α-cristobalite SiO2(101) with 4.9 single silanols per nm², band of the O-H stretch of OH bonded to Hf and Sn (one mode per cell) at the reacting site after the step Sn-O-H* + HfCl4 → Sn-O-HfCl3* + HCl (earlier: SnCl4 binds at O-H and loses Cl as HCl, then H2O replaces the grafted group's Cl with OH, releasing HCl (three times)), 1.6 nm² cell
functional: r2SCAN+rVV10
remark: such values missed their lab check in r2SCAN+rVV10; the product may have lower forms
harmonic vibrational wavenumber ν̃: 3786 cm^-1
band position with Morse anharmonic correction: 3599 cm^-1
harmonic frequency with H replaced by D: 2757 cm^-1

clean p(2×2)-reconstructed Si(100) surface with asymmetric dimers, band of the symmetric N-C stretch of CH3 bonded to N (the lower in wavenumber of 2 such; one mode per cell) at the reacting site after the step HfCp(NMe2)3 → Hf(C5H5)(NMe2)2* + NMe2*, 1.2 nm² supercell
functional: rev-vdW-DF2
remark: the product may have lower forms
harmonic vibrational wavenumber ν̃: 890 cm^-1